DFT results

Formula  Case  Method  Remark  Result
freestanding (001)-oriented antipolar Pbca HfO$_2$ thin film with a thickness of 6 cation layers  indexed on a 10.0 × 5.2 × 5.0 Å cell, with 2 × (O replaced by NH) on each face per 52 Å² cell  r2SCAN+rVV10  not checked against measurements; sensitive to the arrangement of H  magnitude of the difference between its faces' vacuum levels 0.00 eV; change in ionisation energy from the bare film (from the bulk band edge, mean of both faces) -1.05 eV
β-Ga$_2$O$_3$ film (C2/m phase, (010) orientation, free-standing, 10 cation layers)  indexed on a 12.2 × 3.0 × 5.8 Å cell, with 4 H2O taken up on each face per 69 Å² cell  PBEsol on r2SCAN+rVV10 geometries  not checked against measurements; sensitive to the arrangement of H  magnitude of the difference between its faces' vacuum levels 0.00 eV
a free-standing (110) film of 8 cation layers cut from polar orthorhombic (Pca21) Hf0.5Zr0.5O2  polar axis c, Hf and Zr in alternate planes, with 1 × (O replaced by NH) on each face per 37 Å² cell  HSE06 on r2SCAN+rVV10 geometries  not checked against measurements; sensitive to the arrangement of H  magnitude of the difference between its faces' vacuum levels 0.00 eV; change in ionisation energy from the bare film (from the bulk band edge, mean of both faces) -0.12 eV
unsupported (111) nanosheet comprising 5 cationic layers of m-ZrO$_2$ (P21/c)  with 3 H2O taken up on each face per 49 Å² cell  LDA on r2SCAN+rVV10 geometries  not checked against measurements; sensitive to the arrangement of H  magnitude of the difference between its faces' vacuum levels 0.00 eV
free-standing α-Al$_2$O$_3$(11$\bar{2}$0) thin film (corundum, R$\bar{3}$c, 6 cation layers)  indexed on a 4.8 × 4.8 × 13.0 Å cell, with 2 HF taken up on each face per 36 Å² cell  PBEsol on r2SCAN+rVV10 geometries  not checked against measurements; sensitive to the arrangement of H  magnitude of the difference between its faces' vacuum levels 0.00 eV
free-standing (01-11) film of 6 cation layers cut from hexagonal (P-3m1) La2O3  indexed on a 3.9 × 3.9 × 6.1 Å cell, 2×1 cell, with 3 × (O replaced by NH) on each face per 55 Å² cell  LDA on r2SCAN+rVV10 geometries  not checked against measurements; sensitive to the arrangement of H  magnitude of the difference between its faces' vacuum levels 0.00 eV
unsupported 4-cation-layer slab model of the rutile (P42/mnm) TiO$_2$ (110) surface  2×1 cell, with 2 × (O replaced by NH) on each face per 38 Å² cell  HSE06 on r2SCAN+rVV10 geometries  not checked against measurements; sensitive to the arrangement of H  magnitude of the difference between its faces' vacuum levels 0.00 eV; change in ionisation energy from the bare film (from the bulk band edge, mean of both faces) -1.71 eV
a free-standing (110) film of 8 cation layers cut from cubic (fluorite, Fm-3m) CeO2  with 2 HF taken up on each face per 42 Å² cell  PBEsol on r2SCAN+rVV10 geometries  not checked against measurements; sensitive to the arrangement of H  magnitude of the difference between its faces' vacuum levels 1.80 eV